DD-PBE0 on HSE06 geometries predicts that the B–S complex (BAl–SN) in wurtzite AlN (P6₃mc) (charge 0, spin 1/2, about Cs symmetry, nucleus: N with 1 B at 1.60 Å and 3 Al at 1.90 to 1.93 Å, 1.6 Å from the atom with the most spin, mean of 2 alike) (remark: this charge is never the stable one) has an isotropic ¹⁴N hfcc of 15.5 MHz, a dipolar hyperfine coupling T of ¹⁴N (A∥ = A_iso + 2T) of 1.64 MHz, a ¹⁴N nuclear quadrupole coupling constant of 1.58 MHz and a Voronoi spin population of the atom of 0.042 electrons.
r²SCAN on HSE06 geometries predicts that the Cd–F complex (CdGa–FN) in alpha-GaN (charge 0, spin 1/2, about C1 symmetry, nucleus: N with 4 Ga at 1.95 to 1.96 Å, 1.96 Å from the atom with the most spin) (remark: this charge is never the stable one; in a test radical the isotropic part was over 25% off the all-electron value) has an isotropic ¹⁴N hfcc of 13.2 MHz and a dipolar hyperfine coupling T of ¹⁴N (A∥ = A_iso + 2T) of 1.49 MHz.
r²SCAN on HSE06 geometries predicts that C on B's site next to Si on B's site in h-BN (P63/mmc) (at the measured lattice, charge +1, spin 1/2, about C1 symmetry, nucleus: N with 1 C at 1.34 Å, 1 B at 1.48 Å and 1 Si at 1.74 Å, 1.74 Å from the atom with the most spin) (remark: in a test radical the isotropic part was over 25% off the all-electron value) has an isotropic ¹⁴N hfcc of 26.4 MHz and a dipolar hyperfine coupling T of ¹⁴N (A∥ = A_iso + 2T) of 2.28 MHz.
DFT-HSE06 predicts that the N–Na complex (NO–NaMg) in MgO (Fm3̄m) (charge -1, spin 1/2, about C4v symmetry, nucleus: N with 5 Mg at 2.10 to 2.12 Å and 1 Na at 2.21 Å, part of the defect and with the most spin) has an isotropic ¹⁴N hfcc of 14.5 MHz, a dipolar hyperfine coupling T of ¹⁴N (A∥ = A_iso + 2T) of 37.4 MHz, a ¹⁴N nuclear quadrupole coupling constant of 6.74 MHz, a nuclear quadrupole coupling asymmetry η of 0.00, a Voronoi spin population of the atom of 0.817 electrons and a PAW-sphere s spin population of the atom of 0.016 electrons.
r²SCAN on HSE06 geometries predicts that the Al–N complex (AlY–NO) in cubic Y₂O₃ (Ia3̄) (charge 0, spin 1/2, on the Y site with 6 O at a mean 2.28 Å, about C1 symmetry, nucleus: N with 1 Al at 1.95 Å and 3 Y at 2.46 to 2.56 Å, part of the defect and with the most spin) (remark: in a test radical the isotropic part was over 25% off the all-electron value) has an isotropic ¹⁴N hfcc of 43.8 MHz and a dipolar hyperfine coupling T of ¹⁴N (A∥ = A_iso + 2T) of 36.9 MHz.
r²SCAN on HSE06 geometries predicts that a Pd-on-Si substitution (PdSi) in β-Si₃N₄ (P6₃/m) (charge -3, spin 1/2, about C1 symmetry, nucleus: N with 3 Si at 1.68 to 2.12 Å and 1 Pd at 2.06 Å, 2.06 Å from the atom with the most spin) (remark: in a test radical the isotropic part was over 25% off the all-electron value) has an isotropic ¹⁴N hfcc of 1.53 MHz and a dipolar hyperfine coupling T of ¹⁴N (A∥ = A_iso + 2T) of 2.33 MHz.
DFT-HSE06 gives a Cr-on-Si substitution (CrSi) in sinoite (Si₂N₂O) (charge -2, spin 2, about C1 symmetry, nucleus: N with 2 Si at 1.65 Å and 1 Cr at 2.02 Å, 2.02 Å from the atom with the most spin) an isotropic ¹⁴N hfcc of -3.01 MHz, a dipolar hyperfine coupling T of ¹⁴N (A∥ = A_iso + 2T) of 0.24 MHz, a ¹⁴N nuclear quadrupole coupling constant of -1.39 MHz, a nuclear quadrupole coupling asymmetry η of 0.77, a Voronoi spin population of the atom of 0.044 electrons and a PAW-sphere s spin population of the atom of -0.004 electrons.
DD-PBE0 on HSE06 geometries gives the N–Sc complex (NO–ScHf) in HfO₂ (Pca2₁) (charge +3, spin 1/2, on the O site with 3 Hf at a mean 2.10 Å, about C1 symmetry, nucleus: N with 2 O at 1.34 to 1.35 Å, 1 Sc at 2.29 Å and 1 Hf at 2.30 Å, part of the defect and with the most spin) (remark: the electron may be partly the host's own) an isotropic ¹⁴N hfcc of 30.3 MHz, a dipolar hyperfine coupling T of ¹⁴N (A∥ = A_iso + 2T) of 34.5 MHz, a ¹⁴N nuclear quadrupole coupling constant of 4.62 MHz and a Voronoi spin population of the atom of 0.563 electrons.
r²SCAN on HSE06 geometries predicts that Ge on Zr's site next to N on O's site in monoclinic ZrO2 (P21/c) (charge 0, spin 1/2, on the O site with 3 Zr at a mean 2.09 Å, about C1 symmetry, nucleus: N with 1 Ge at 1.93 Å and 2 Zr at 2.25 to 2.28 Å, part of the defect and with the most spin) (remark: this charge is never the stable one; in a test radical the isotropic part was over 25% off the all-electron value) has an isotropic ¹⁴N hfcc of 51.1 MHz and a dipolar hyperfine coupling T of ¹⁴N (A∥ = A_iso + 2T) of 38.9 MHz.